First-principles data

| compound | space group | theory | result |
|---|---|---|---|
| niobium sulfide (Nb3S4) | P-3m1, No. 164 | r²SCAN+rVV10 | position of the reflectivity dip 570 nm; reflectance at the dip 34 % |
| Mg5Ni3 | C2/c | r²SCAN | mean Bader charge on magnesium atoms 1.47 e; mean Bader charge on nickel atoms -2.45 e |
| La2Zn3 | Fdd2 | r²SCAN | ρλ product along the least favorable axis 25.7 ×10⁻¹⁶ Ω m² |
| SrLaMnFeO6 | Pmma, No. 51 | r²SCAN+U shifted to the HSE06 gap | RI (long-wavelength limit) 2.46; high-frequency dielectric constant ε∞ 6.05; 589 nm refractive index 2.71; long-wavelength Δn 0.094; Δn(589 nm) 0.146; photon energy at which the direct absorption coefficient reaches 1 μm⁻¹ 2.45 eV |
| Hf-Rh-Au compound HfRhAu | P4/nmm, No. 129 | r²SCAN | Fermi-level density of states 0.51 per eV per atom |
| palladium zinc boride (Pd3ZnB) | Cmmm, No. 65 | r²SCAN | shortest Pd–B distance 2.11 Å; shortest Pd–Zn distance 2.57 Å |
| Y-Hf-Zn compound Y2HfZn6 | P6/mmm, No. 191 | r²SCAN | binding energy per atom relative to free atoms (SOC included) 2.91 eV per atom |
| MgCrV(PO4)2(OH)2 | P-1, No. 2 | r²SCAN+U | mean Bader charge on magnesium atoms 1.77 e; mean Bader charge on chromium atoms 1.92 e; mean Bader charge on vanadium atoms 2.07 e; mean Bader charge on hydrogen atoms 0.62 e; mean Bader charge on phosphorus atoms 3.90 e; mean Bader charge on oxygen atoms -1.48 e |
| iron nickel silicide (Fe4Ni3Si) | Immm, No. 71 | r²SCAN | mean Bader charge on iron atoms 0.23 e; mean Bader charge on nickel atoms -0.36 e; mean Bader charge on silicon atoms 0.16 e |
| terbium iron boride (Tb3FeB7) | Cmcm, No. 63 | r²SCAN | total magnetic moment without the 4f contribution 0.58 μB per formula unit; magnetization μ₀M without 4f moments 0.053 T; percentage spin polarisation at EF without 4f moments -13 |
| Fr2Hg2F7 | C2/m | r²SCAN | mean Bader charge on francium atoms 0.95 e; mean Bader charge on mercury atoms 1.43 e; mean Bader charge on fluorine atoms -0.68 e |
| Gd-In compound GdIn | P4/mmm, No. 123 | r²SCAN | volume-normalised absorption cross-section of a small spherical particle in water over 400–700 nm 16 μm²/μm³; volume-normalised absorption cross-section of a small spherical particle in water over 700–1350 nm 6.8 μm²/μm³ |
| NH4AuBr3 | Pmc21 | r²SCAN+rVV10 | shortest N–H distance 1.03 Å; shortest H–Br distance 2.45 Å; shortest Au–Br distance 2.46 Å |
| LaIr2O6 | P-31m | r²SCAN | m*_DOS (electrons) 5.0 mₑ; effective density of states in the conduction band at room temperature 2.8e+20 cm⁻³; energy separation to the next conduction band of the same spin 0.17 eV; mh* 3.3 mₑ; valence-band density-of-states effective mass 9.3 mₑ; VB effective density of states at room temperature 7.1e+20 cm⁻³ |
| zirconium niobium phosphide (ZrNbP) | Pnma, No. 62 | r²SCAN | reflectivity for light of wavelength 450 nm 51 %; reflectivity for light of wavelength 550 nm 55 %; reflectivity for light of wavelength 633 nm 55 %; reflectivity for light of wavelength 650 nm 55 % |
| uranium iron boride (UFe3B2) | P6/mmm, No. 191 | r²SCAN | magnetization 0.22 T; spin polarisation P(EF) -59 % |
| Ni-Ag-Al compound NiAgAl2 | P4/mmm, No. 123 | r²SCAN | Ni 3d electron count per atom (filled states) 9.0; normalized first moment of the occupied Ni 3d projected density of states about EF -2.57 eV; Ag 4d electron count per atom (filled states) 9.7; normalized first moment of the occupied Ag 4d projected density of states about EF -6.16 eV; Al 3p electron count per atom (filled states) 2.5; normalized first moment of the occupied Al 3p projected density of states about EF -4.54 eV |
| Na3Ac2NpTe6 | C2/m | HSE06 | computed minimum direct band gap 2.16 eV |
| lithium bismuth neptunium selenide (Li3Bi2NpSe6) | C2/m, No. 12 | r²SCAN | maximum sphere-projected spin moment 3.74 μ_B |
| cesium platinum uranium selenide (Cs2Pt3USe6) | Fmmm, No. 69 | r²SCAN+rVV10 | shortest Pt–Se distance 2.46 Å; shortest U–Se distance 2.84 Å; shortest Cs–Se distance 3.46 Å |
| lanthanum tin bismuth selenide (La4SnBi2Se) | P2/m, No. 10 | r²SCAN+rVV10 | position of the reflectivity dip 610 nm; reflectance at the dip 34 % |
| Ca-Ag-In compound Ca2Ag4In3 | Cmce, No. 64 | r²SCAN | Ag 4d electron count per atom (filled states) 9.8; normalized first moment of the occupied Ag 4d projected density of states about EF -5.17 eV; In 5s electron count per atom (filled states) 1.4; normalized first moment of the occupied In 5s projected density of states about EF -5.70 eV; In 5p electron count per atom (filled states) 2.7; normalized first moment of the occupied In 5p projected density of states about EF -2.53 eV |
| Zr-Ag-In-Al compound ZrAgInAl | Pmmm, No. 47 | r²SCAN | elastic stiffness C11 165 GPa; elastic stiffness C12 75.6 GPa; elastic stiffness C13 73.3 GPa; elastic stiffness C22 162 GPa; elastic stiffness C23 76.1 GPa; elastic stiffness C33 165 GPa |
| Pd-Au-Zn compound PdAu2Zn | I4/mmm, No. 139 | r²SCAN | size of the Zn NMR quadrupolar coupling CQ 0.538 MHz; highest NQR transition frequency for Zn 0.161 MHz |